DFT results

Compound, Symmetry, Method, Net magnetic moment [μB/atom]
Bi₂Ba₅O₆I₄, C2/m, r²SCAN+rVV10, 0.00
intermetallic Sc₂Rh₂In, P4/mbm, r2SCAN, 0.00